First-principles data

zirconium trisulfide (001) (P21/m) on a titanium dioxide (101) (I41/amd) substrate by r²SCAN+rVV10 -> work of separation 0.28 J/m², closest atomic contact across the interface 3.05 Å, interfacial dipole -0.39 eV
Pm-3m HfIr3(110) on Fd-3m La2Zr2O7(110) by r²SCAN+rVV10 -> closest atomic contact across the interface 2.01 Å, interfacial dipole 1.02 eV